tetragonal ScIrGaAl4 intermetallic in P4/mmm, no. 123 / DFT-r2SCAN / avg. Im ε_inter for λ from 800 to 2500 nm 23
tetragonal ScPtAl5 intermetallic in P4/mmm, no. 123 / DFT-r2SCAN / avg. Im ε_inter for λ from 800 to 2500 nm 18
trigonal CGe6Ta10 in P-31m, no. 162 / DFT-r2SCAN / avg. Im ε_inter for λ from 800 to 2500 nm 44
Sc7In3N2 in Cmmm / DFT-r2SCAN / avg. Im ε_inter for λ from 800 to 2500 nm 17
orthorhombic Hf2ZrIn3 intermetallic in Cmmm, no. 65 / DFT-r2SCAN / avg. Im ε_inter for λ from 800 to 2500 nm 18
tetragonal zirconium indium antimonide (Zr2InSb3) in P-4m2, no. 115 / DFT-r2SCAN / avg. Im ε_inter for λ from 800 to 2500 nm 20
tetragonal hafnium aluminum silicide (Hf4AlSi) in I422, no. 97 / DFT-r2SCAN / avg. Im ε_inter for λ from 800 to 2500 nm 30
tetragonal Sr2Ag3GaSn4 intermetallic in P-4m2, no. 115 / DFT-r2SCAN / avg. Im ε_inter for λ from 800 to 2500 nm 21
RhIrPd2 in R3m / DFT-r2SCAN / avg. Im ε_inter for λ from 800 to 2500 nm 80
monoclinic W2Ni5Pt5 intermetallic in C2/m, no. 12 / DFT-r2SCAN / avg. Im ε_inter for λ from 800 to 2500 nm 63
tetragonal magnesium nickel arsenide (MgNiAs) in P4/nmm, no. 129 / DFT-r2SCAN / avg. Im ε_inter for λ from 800 to 2500 nm 18
orthorhombic TiPt intermetallic in Pnma, no. 62 / DFT-r2SCAN / avg. Im ε_inter for λ from 800 to 2500 nm 29